Simulation summary

| Compound | Space group | System | Method | Remark | Result |
|---|---|---|---|---|---|
| three-pulse thermal ALD process for CoSi with CoCl2 first, SiCl4 second and H2 third on Co- and Si-co-terminated CoSi(100) | - | doses: 10 Pa for 2 s then 100 Pa for 10 s then 100 Pa for 10 s, with 5 s purges | a mean-field microkinetic model on rev-vdW-DF2 (worse than guessing on published processes) | this model missed its lab check; growth from the precursor alone may be false; some by-products' volatility is assumed; whether it grows is reversed if a metal atom can join or leave the film with one halogen; no growth of CoSi; that may be false, as this functional puts deposition too far uphill; not yet steady; growth may be false, as a reactant would probably just condense | net Co growth per cycle at 100 °C 0.00 atoms/nm²; net Si growth per cycle at 100 °C 0.00 atoms/nm² |
| 3C-silicon carbide | - | Sn replacing Si (Sn_Si), μi = μi(pure element) for every species | rev-vdW-DF2 with HSE06 band edges | not checked against measurements | formation energy (EF = Eg/2) 3.04 eV; defect charge state q (EF at midgap) 0.00 e |
| the gas-phase dissociative ionization e⁻ + Ir(thd)(CO) → Ir(CO) + thd⁺ (rearranged) + 2 e⁻ | - | thd: 2,2,6,6-tetramethyl-3,5-heptanedionato | PBE0-D3(BJ)//ωB97X-D3(BJ) | not checked against measurements | 0 K thermochemical limit for the reaction 9.80 eV |
| monoclinic hafnia | - | vacancy on the Hf sublattice (V_Hf), charge -4, atom: O with 2 Hf at 1.93 to 1.99 Å, 2.1 Å from the defect | r2SCAN ΔSCF | such values missed their lab check | oxygen 1s core-electron binding energy minus its value at the same site in the defect-free lattice -1.80 eV; O 1s core-level binding energy shift relative to the average over O sites in the perfect crystal -2.05 eV; O 1s initial-state CLS vs. the equivalent site in defect-free bulk -1.68 eV; final-state term of the O 1s CLS (referenced to the equivalent site in the defect-free bulk) -0.12 eV |
| amorphous phase of In-Ga-Zn-O with 3:1:1 cation stoichiometry | - | O atom (bonded to 4 In; 3.27 Å from the defect) at an O vacancy (charge 0; the missing O was bonded to 3 In; nearest metals In at 1.7 Å, In at 2.0 Å, In at 2.6 Å, Zn at 3.3 Å and In at 3.6 Å) | r2SCAN | not checked against measurements; a learned potential made the glass; with the core hole its sign may differ | initial-state O 1s binding energy relative to the average for oxygen in the defect-free film 0.24 eV; change in the atom's initial-state O 1s binding energy on introducing the defect -0.01 eV |
| the reaction CH3CH* → CH2CH* + H* on Rh(111) | - | - | optB88-vdW//rev-vdW-DF2 | the same calculation in rev-vdW-DF2 missed its lab check | energy barrier for the surface reaction from the adsorbed initial state 0.56 eV |
| fluorinated α-phase Al2O3(0001) with 10.2 F per square nanometre | - | reaction Al(C2H5)2* + F* + Zn(C2H5)2(g) → Al(C2H5)3* + ZnF(C2H5)(g) at a top Al atom (originally bonded to 3 F and 3 O), surface: rebuilt, cell area: 1.37 nm² | ωB97M-V//r2SCAN+rVV10 | not checked against measurements; a state may be metastable; the starting site has a lower form; the surface has many rebuilt forms, and lower ones may exist | reaction energy ΔE for taking up the ligand 1.14 eV |
| W-doped (11-23)[1-100] symmetric tilt GB in hcp Ru | - | 0.83 nm² per solute atom | r2SCAN | only its sign was checked against measurements; the host has moments that may be an artifact | ΔW_sep per solute atom (Rice-Wang), solute at the most stable site of either fracture surface, negative for embrittlement 0.00 eV; change in ideal work of separation per area, solute in its most stable free-surface site on either side 0.00 J/m^2 |
| gaseous SCl⁺ | - | triplet, cation of: sulfur monochloride | PBE0-D3(BJ)//ωB97X-D3(BJ) | the singlet is spin-contaminated, so the true gap is probably about twice this | singlet–triplet electronic energy gap (ES − ET) 0.30 eV |
| β-gallium(III) oxide | C2/m | N–C defect pair (N_O–C_O), charge-state-specific ground-state geometry | r2SCAN | not checked against measurements | lowest principal elastic dipole moment at charge -1 and EF = Ev (positive sign: defect expands the lattice) -4.5 eV; middle principal elastic dipole moment at charge -1, Fermi level at VBM (sign convention: positive expands the crystal) 10.3 eV; largest principal value of the elastic dipole tensor in charge state -1 with the Fermi level at the VBM (positive for lattice expansion) 12.5 eV |
| scission of surface-bound AlH(CH3)Cl into surface-bound AlHCl and CH3 on the Al/Ir termination of IrAl(110) | - | - | harmonic transition-state theory on r2SCAN+rVV10//rev-vdW-DF2 | the same calculation in rev-vdW-DF2 missed its lab check on barriers; a bond is so stretched that an adsorbate may be little more than its pieces | log10(k1/s⁻¹), forward step, T = 200 °C 4.9; log10(k1/s⁻¹), forward step, T = 300 °C 6.1; log10(k1/s⁻¹), forward step, T = 400 °C 7.1; base-10 logarithm of the per-site reverse rate constant in s⁻¹ at 300 °C and unit coverages 5.7 |
| a Si dangling bond (backed by two Ge and one Si) near the interface of HfO2/SiO2 on Si0.75Ge0.25(001) strained to Si | - | 0.6 Å into the Si0.75Ge0.25 from interface 4, the lower (001) face of Si0.75Ge0.25 against SiO2, total charge 0, reaction: Si• + NH3 → Si-NH2 + H | HSE06 + transition-state theory with a kT/h prefactor | one path at one site in one model; the bonds that change differ from those named; the released atom ends up bonded, not free; not checked against measurements | decadic logarithm of the forward rate constant in 1/s, corrected for zero-point energy, at 125 °C -1.3; decadic logarithm of the forward rate constant in 1/s, corrected for zero-point energy, at 400 °C 4.7; log10 of the backward rate constant in s⁻¹, including ZPE correction, at 125 °C 7.4; log10 of the backward rate constant in s⁻¹, including ZPE correction, at 400 °C 9.9 |
| dimerized (100) surface of Si0.5Ge0.5 with (2×1) periodicity and one hydrogen atom adsorbed on each dimer atom | - | surface Si atom (bonded to Si and 2 Ge, and to O of the adsorbate; 0.1 Å below the adsorbate-free surface's top heavy atom) beside reacted HCOOH (turned into CH3O2 (with H from the slab, on Si)), θ = 0.82 nm⁻² | r2SCAN on r2SCAN+rVV10 geometries | one random arrangement of the alloy; other products may be lower | Bader atomic charge q(Si) in the electronic ground state 1.06 e; Q_Bader of Si (final state, incl. core-hole charge) 0.20 e |
| vacancy-compensated Al-doped Pca2₁ HfO2, Al on 6.25% of cation sites and vacancies on 1.56% of O sites | - | (001) epitaxial film, biaxial strain of 0%, alloy modelled by one Hf30Al2O63 SQS, spatially uniform switching by oxygen transit through the metal planes, via Pbcm | LDA | not checked against measurements | polarisation switching barrier 151.5 meV per formula unit; energy of the switched state referenced to the as-built state, dopants staying on the same sites 12.7 meV per formula unit; spontaneous polarisation along c, taken as half the switched charge 70.6 μC/cm2 |
| Ir(111), with a quarter layer of O in fcc hollows (2×2), after adsorbing 15.7 Cl per nm² | - | reaction HCl(g) → Cl(surface) + 1/2 H2(g), 1.02 nm² cell | RPBE//r2SCAN+rVV10 | r2SCAN+rVV10 missed its lab check; a rebuilt layer, which a real surface needn't reach | mean reaction energy between zero coverage and this coverage 0.56 eV |
| Zn(C2H5)(hexafluoroacetylacetonato) on the (111) surface of copper | - | hfac: hexafluoroacetylacetonate | optB88-vdW//rev-vdW-DF2 | the same calculation in rev-vdW-DF2 missed its lab check | E_ads (negative if bound) -1.38 eV; ΔE_form, energy zero set by solid Zn and CH4, H2O, HF and H2 gases 9.57 eV |
| clean TiN (100) facet | - | bis(ethylcyclopentadienyl)ruthenium adsorbed on a full inhibitor layer of hexafluoroacetylacetone (enol) (bound by Hhfac → C5HO2F6* + ½ H2; 2.8 per nm²), less one molecule per cell,, A = 1.78 nm² per cell | r2SCAN+rVV10 | its electronic state is in doubt | closest H···F contact, H of the molecule to F of an inhibitor 2.48 Å; height of the precursor Ru atom above the topmost heavy atom of the undisturbed layer 1.6 Å; net QTAIM (Bader) charge of the adsorbed species 0.08 e |
| SiO2/4H-SiC(11-20) | - | C atom (bonded to 3 Si at 1.85 to 1.88 Å; 0.0 Å from the defect's centre; 0.9 Å into the 4H-SiC from the interface) at a C dangling bond (backed by three Si) (charge 0; spin moment 1 μB; 0.9 Å into the 4H-SiC from the interface) in a stack | HSE06 | one small model of the interface | net charge on C from ground-state IAO population analysis -0.84 e |
| polar orthorhombic (Pca21) ZrO2 with In on 6.25% of the cation sites and compensating vacancies on 1.56% of the O sites | - | (111) film at -2% biaxial strain, one quasi-random Zr30In2O63 cell, single domain, axis 1 the long one and 3 along the polarization as counted from fluorite | LDA | not checked against measurements | stiffness tensor element c11 416 GPa; stiffness tensor element c22 395 GPa; stiffness tensor element c33 379 GPa; stiffness tensor element c23 143 GPa; stiffness tensor element c13 149 GPa; stiffness tensor element c12 187 GPa |
| gas-phase dissociation Fe(CO)3(CNMe) → Fe(CO)3 + CNMe | - | CNMe: methyl isocyanide | PBE0-D3(BJ)//ωB97X-D3(BJ) | not checked against measurements; a ground state's spin is unsure | dissociation energy at 0 K 1.64 eV |
| bare W(110) | - | butanal adsorbed, 1.13 nm² cell | optB88-vdW//r2SCAN+rVV10 | not checked against measurements | energy of molecular adsorption, with negative values meaning bound -2.26 eV |
| gaseous SFCl | - | name: chlorofluorosulfur | ωB97X-D3(BJ) | - | r(S-F) 1.607 Å; r(S-Cl) 1.993 Å; Cl–S–F interatomic angle 101 ° |
| cyclo[C(CH2CH3)CH2CH2CH2CH](ads) on Mo(110) | - | - | rev-vdW-DF2 | this method missed its lab check | E_ads (negative if bound) -1.71 eV; formation energy relative to CH4(g) and H2(g) 4.18 eV |
| unfunctionalized GaN(10-10) | - | ordered monolayer of the thiol C12H26S (R-SH → RS* + H*, R = dodecyl, H* on a surface anion) | rev-vdW-DF2 | not checked against measurements; a small difference, which magnifies errors | ΔE_rxn per additional molecule for a coverage change from 2.43 to 3.04 nm⁻² (exothermic if negative) -3.9 eV; ΔE_rxn per additional molecule for a coverage change from 3.04 to 4.06 nm⁻² (exothermic if negative) -3.7 eV |